Calculated properties

HSE06 with r2SCAN's spin-orbit shift gives the 2D heterostructure PtTe₂/HfSSe (remark: unreliable, as it has next to no gap) a theoretical E_g(HfSSe) of 1.41 eV and a theoretical E_g(PtTe₂) of 0.646 eV. DFT (r2SCAN) predicts that the Os₃Y/a-SiO₂ interface (remark: a learned potential made the glass) has an EWF of 3.41 eV, a separated-electrode WF of 2.70 eV and an unrelaxed work of adhesion of 1.88 J/m². r2SCAN+rVV10 with HSE06 band edges predicts that the α2-Ti₃Al(0001)/hexagonal Li₃P(0001) interface (remark: this method failed a lab check: a barrier's change between two metals on one substrate) has a Schottky barrier to the conduction band of -0.300 eV and a Schottky barrier to the valence band of 1.59 eV. DFT (r2SCAN) predicts that Ga₂NiZr₆ (space group P-62m) (remark: the magnetic order is undecided) has a maximum atomic magnetic moment μ_max of 0.05 μ_B, a magnetisation μ_0M of 0.05 T, a magnitude of the spin polarisation P at the Fermi energy of 19 % and an energy gain of the FM state over the most stable alternative spin configuration of 0.0 meV per magnetic atom. r2SCAN+rVV10 with HSE06 band edges gives single-layer SnSe₂/Mo(110) (remark: the sheet didn't stay whole; this method failed a lab check: a barrier's change between two contacts, against spectra) a Schottky barrier to the conduction band of 0.494 eV and a Schottky barrier to the valence band of 0.941 eV. r2SCAN+rVV10 with HSE06 band edges gives the cubic ZrRu(100)/enargite-type Cu₃PSe₄(110) interface (remark: this method failed a lab check: a barrier's change between two metals on one substrate) a Schottky barrier to the conduction band of 0.305 eV and a Schottky barrier to the valence band of 0.767 eV. r2SCAN+rVV10 gives P4/mbm RbAlF4(001) on Fm-3m NaF(100) an ideal work of separation (W_sep) of 0.147 J/m², a shortest interatomic distance across the interface of 3.10 Å and a potential step due to the interface dipole of -0.386 eV. DFT (r2SCAN) gives the Lu₄Sr₃O₉ (11-26) surface (space group R32) (remark: perhaps lowered by a distortion) an E_surf of 1.23 J/m². r2SCAN+rVV10 predicts that Fd-3m Pd13Te3(100) on Im-3m W(100), fit 2 has an ideal work of separation (W_sep) of 5.15 J/m², a shortest interatomic distance across the interface of 2.65 Å and a Φ(Pd₁₃Te₃) − Φ(W) of 0.244 eV. r2SCAN+rVV10 with HSE06 band edges gives Ia-3 In2O3(100) on Pna21 MgSiN2(010) a hole barrier from In₂O₃ into MgSiN₂ of -1.77 eV and an electron barrier from MgSiN₂ into In₂O₃ of -4.75 eV. r2SCAN+rVV10 gives a rock-salt GdSb(100)/orthorhombic OsAs₂(101) junction (remark: this method failed a lab check: work of separation) an ideal work of separation (W_sep) of 1.82 J/m². Experimentally, ZnS (F-43m) has a bulk modulus of 77.1 GPa (sphalerite, 298 K, adiabatic, from single-crystal constants). DFT (r2SCAN) predicts that zincblende ZnS (space group F-43m) has a bulk modulus B_0 of 79 GPa. r2SCAN+rVV10 with HSE06 band edges gives a rhombohedral Bi₂Te₂Se(0001)/rhombohedral Al₂O₃(0001) heterostructure a hole barrier from Bi₂Te₂Se into Al₂O₃ of 1.75 eV and an electron barrier from Al₂O₃ into Bi₂Te₂Se of -6.15 eV. r2SCAN+rVV10 gives Fm-3m Ca(100) on I4/mmm Ca4As2O(001) a shortest interatomic distance across the interface of 3.03 Å and a potential step due to the interface dipole of 0.769 eV. r2SCAN+rVV10 with HSE06 band edges predicts that a rhombohedral MnTiO₃(0001)/rhombohedral GeSb₂Te₄(0001) heterostructure has a hole barrier from MnTiO₃ into GeSb₂Te₄ of -0.828 eV and an electron barrier from GeSb₂Te₄ into MnTiO₃ of 2.30 eV. r2SCAN+rVV10 with HSE06 band edges predicts that the bcc V(100)/cubic RuSi(100) interface (remark: this method failed a lab check: a barrier's change between two metals on one substrate) has a Schottky barrier to the conduction band of 0.427 eV and a Schottky barrier to the valence band of 0.269 eV. r2SCAN+rVV10 with HSE06 band edges predicts that an orthorhombic MoO₃(100)/hexagonal MoTe₂(0001) heterostructure has a hole barrier from MoO₃ into MoTe₂ of -3.23 eV and an electron barrier from MoTe₂ into MoO₃ of -1.23 eV. r2SCAN+rVV10 with HSE06 band edges gives the bcc W(110)/orthorhombic Bi₂S₃(100) interface (remark: this method failed a lab check: a barrier's change between two metals on one substrate) a Schottky barrier to the conduction band of 0.533 eV and a Schottky barrier to the valence band of 1.09 eV. r2SCAN+rVV10 predicts that a cubic Fe(111)/rhombohedral Sb₂Te₂Se(0001) junction (remark: this method failed a lab check: work of separation) has an ideal work of separation (W_sep) of 1.78 J/m². r2SCAN+rVV10 with HSE06 band edges gives single-layer ZrS₃/Ag(111) (remark: this method failed a lab check: a barrier's change between two contacts, against spectra) a Schottky barrier to the conduction band of 0.0464 eV and a Schottky barrier to the valence band of 1.98 eV. r2SCAN+rVV10 with HSE06 band edges predicts that a cubic CrN(100)/tetragonal MgF₂(101) heterostructure has a hole barrier from CrN into MgF₂ of 5.83 eV and an electron barrier from MgF₂ into CrN of -2.19 eV. r2SCAN+rVV10 predicts that a SiO₂(100) [P4₃2₁2]/hexagonal CdSe(0001)A junction has an ideal work of separation (W_sep) of 1.75 J/m², a shortest interatomic distance across the interface of 2.15 Å and a potential step due to the interface dipole of 2.87 eV. r2SCAN+rVV10 with HSE06 band edges predicts that the hexagonal Re(0001)/orthorhombic PdF₄(100) interface (remark: this method failed a lab check: a barrier's change between two metals on one substrate) has a Schottky barrier to the conduction band of 0.470 eV and a Schottky barrier to the valence band of 2.49 eV. r2SCAN+rVV10 gives a 1T-PtTe₂(0001)/L21 Co₂FeAl(111) junction an ideal work of separation (W_sep) of 2.69 J/m², a shortest interatomic distance across the interface of 2.55 Å and a Φ(PtTe₂) − Φ(Co₂FeAl) of 0.406 eV.